{"formula": "bare TiN(100)", "case": "surface Ti atom (bonded to H and 5 N; 0.1 Å above the adsorbate-free surface's top heavy atom) beside the adsorbed product of the step H2S → SH* + H* (H2S dissociates at a bond to H), coverage 0.86 per nm²", "xc": "r2SCAN on r2SCAN+rVV10 geometries", "remark": "the product may have lower forms", "Bader charge of Ti (ground state) [e]": 1.89, "Bader charge of Ti (with the core hole, counting its charge) [e]": 1.51}
{"formula": "TiO₂(001) (anatase, hydroxylated, terminal OH at 4.7 nm⁻²)", "case": "surface Ti atom (bonded to 5 O, and to O of the adsorbate; 1.5 Å below the adsorbate-free surface's top heavy atom) beside intact adsorbed BuPO3H2, at a coverage of 0.78/nm²", "xc": "r2SCAN on r2SCAN+rVV10 geometries", "remark": "the real surface's full reconstruction is left out", "Bader charge of Ti (ground state) [e]": 2.37, "Bader charge of Ti (with the core hole, counting its charge) [e]": 2.16}
{"formula": "bare C54-TiSi2(001)", "case": "surface Ti atom (bonded to 8 Si, and to Cl of the adsorbate; 0.1 Å above the adsorbate-free surface's top heavy atom; one of 3 alike) beside reacted WCl6 (split into Cl3W (on Si and Ti) and 3 × Cl (on Ti)), coverage 0.64 per nm²", "xc": "r2SCAN on r2SCAN+rVV10 geometries", "remark": "the thin slab distorts; the surface is metastable, as it has a lower form; other products may be lower", "Bader charge of Ti (ground state) [e]": 1.40, "Bader charge of Ti (with the core hole, counting its charge) [e]": 1.00, "range of the initial-state Ti 2p3/2 shifts over the like atoms (highest less lowest) [eV]": 0.08}